Calculated properties

Compound, Symmetry, Case, Theory, "Share of κ_lat due to interband phonon tunnelling at room temperature (r2SCAN, Boltzmann equation, mass substitution on one element) [%]", "Γ_4ph/Γ_total of heat-carrying phonons at room temperature (r2SCAN, BTE, mass of one element changed) [%]", "Phonon mean free path at 50% cumulative lattice thermal conductivity at room temperature (BTE, r2SCAN, one element's mass changed) [nm]", "κL along a at room temperature (BTE, r2SCAN, one element's mass modified) [W m⁻¹ K⁻¹]", "b-axis lattice thermal conductivity at room temperature (BTE, r2SCAN) with the atomic mass of one element changed [W m⁻¹ K⁻¹]", c-axis lattice thermal conductivity at room temperature from the Boltzmann transport equation in r2SCAN with the atomic mass of one element altered [W m⁻¹ K⁻¹]
chalcopyrite BeSnAs2, I-42d, "temperature: 300, mass of: Be, mass: 24.3", "Boltzmann equation in r²SCAN+rVV10, with Be's mass set to 24.3", 0.59, 7.9, 213.5, 24.46, 24.46, 21.33
orthorhombic Sc2OSe2, "Pnma, No. 62", "temperature: 300, mass of: Se, mass: 35.0", "Boltzmann equation in r²SCAN, with Se's mass set to 35", 5.61, 5.7, 37.5, 3.80, 8.45, 4.15
tetragonal HgLi2SiTe4, "I-42m, No. 121", "temperature: 300, mass of: Hg, mass: 65.4", "Boltzmann equation in r²SCAN, with Hg's mass set to 65.4", 3.84, 21.4, 37.8, 2.71, 2.71, 1.77
tetragonal CdSiP2, "I-42d, No. 122", "temperature: 300, mass of: P, mass: 74.9", "Boltzmann equation in r²SCAN+rVV10, with P's mass set to 74.9", 0.96, 10.7, 302.9, 12.29, 12.29, 11.06
CuGa3As2Te2, P-4m2, "temperature: 300, grain: 20, mass of: Te, mass: 74.9", "Boltzmann equation in r²SCAN+rVV10, with Te's mass set to 74.9", 0.71, 10.8, 157.7, 16.99, 16.99, 12.10
zircon-type YAsO4, I41/amd, "temperature: 300, grain: 20, mass of: As, mass: 28.1", "Boltzmann equation in r²SCAN, with As's mass set to 28.1", 2.84, 6.6, 45.0, 11.87, 11.87, 16.71
rhombohedral SrBa2TeO6, "R-3, No. 148", "temperature: 300, mass of: O, mass: 4.0", "Boltzmann equation in r²SCAN, with O's mass set to 4", 27.27, 37.0, 1.9, 1.19, 1.19, 1.39
tetragonal ZnYPO, "P4/nmm, No. 129", "temperature: 300, mass of: Y, mass: 138.9", "Boltzmann equation in r²SCAN, with Y's mass set to 138.9", 1.68, 8.3, 21.8, 10.10, 10.10, 3.59
monoclinic SnCdCu2Te3S, "Cm, No. 8", "temperature: 300, mass of: Te, mass: 32.1", "Boltzmann equation in r²SCAN+rVV10, with Te's mass set to 32.1", 2.00, 21.0, 127.9, 5.95, 5.57, 5.23
trigonal ordered AuIn0.5Ga0.5O2, "P-3m1, No. 164", "temperature: 300, mass of: Au, mass: 63.5", "Boltzmann equation in r²SCAN, with Au's mass set to 63.5", 1.70, 9.8, 69.2, 10.29, 10.29, 20.90
olivine-type Mg2SiS4, "Pnma, No. 62", "temperature: 300, mass of: Si, mass: 72.6", "Boltzmann equation in r²SCAN+rVV10, with Si's mass set to 72.6", 7.93, 4.6, 42.1, 3.50, 4.81, 6.62
orthorhombic SiTe, "Cmc21, No. 36", "temperature: 300, mass of: Te, mass: 79.0", "Boltzmann equation in r²SCAN+D4, with Te's mass set to 79", 0.33, 10.2, 33.4, 15.83, 1.47, 16.79
orthorhombic ZnMg2Se2S, "Cmc21, No. 36", "temperature: 300, mass of: Zn, mass: 24.3", "Boltzmann equation in r²SCAN+rVV10, with Zn's mass set to 24.3", 1.01, 11.3, 109.2, 9.62, 10.95, 11.73
monoclinic ordered Ga0.75Al0.25N, "Pm, No. 6", "temperature: 300, mass of: N, mass: 70.0", "Boltzmann equation in r²SCAN+rVV10, with N's mass set to 70", 0.08, 4.2, 264.3, 106.59, 129.94, 107.02
Ga-jadeite (GaNaSi2O6), -, "temperature: 300, mass of: Na, mass: 4.0", "Boltzmann equation in r²SCAN, with Na's mass set to 4", 5.18, 6.8, 40.8, 7.98, 7.87, 13.42
tetragonal AlIn2Sb3, "I-4m2, No. 119", "temperature: 300, mass of: In, mass: 69.7", "Boltzmann equation in r²SCAN+rVV10, with In's mass set to 69.7", 0.47, 29.8, 417.2, 19.98, 19.98, 12.24